Calculated properties

1. low-density amorphous InGaZnO4 (4.75 g/cm³), Ga atom (bonded to 4 O; 3.36 Å from the defect) at an O vacancy (charge 0; the missing O was bonded to 2 In and 1 Ga; nearest metals Ga at 1.6 Å, In at 1.8 Å, In at 2.4 Å, Ga at 3.4 Å and In at 3.6 Å): LAK on r2SCAN geometries (remark: such values missed their lab check; a learned potential made the glass) quadrupole interaction constant C_Q of the ⁷¹Ga nucleus 13.1 MHz